Within harmonic transition-state theory on rev-vdW-DF2, the reaction CH3OH* → CH3* + OH* on Rh(211) precovered with 1.7 hfac per nm² (1.78 nm² cell, hfac: hexafluoroacetylacetonate) (remark: this method missed its lab check on clean surfaces' barriers; the layer has a lower arrangement that the search missed; the search may have missed a lower arrangement of the layer; any barrier to entering the layer is left out) is found to have a log₁₀ of the reaction probability per gas-surface collision at 300 °C, without blocking by the layer of -5.3.

Within HSE06 on r2SCAN geometries, CdTe (F-43m) with Cl replacing 6.25% of the Te atoms (9.0×10²⁰ cm⁻³) (non-SOC calculation, ordered array of charge-neutral dopants, undoped r2SCAN+rVV10 cell parameters) (remark: this method missed its lab check) is found to have a calculated dopant-induced band-gap change ΔEg between host-derived band edges of -0.181 eV.